DFT-PBEsol gives CoLa$_{2}$N$_{3}$ [No. 71] a calculated band gap E$_{g}$ of 0.0 eV.
DFT-HSE06 predicts that Pd$_{2}$LaCaAs$_{2}$ [No. 164] ((0001) biaxial strain, ε = -2.25%) has a calculated band gap E$_{g}$ of 0.0 eV.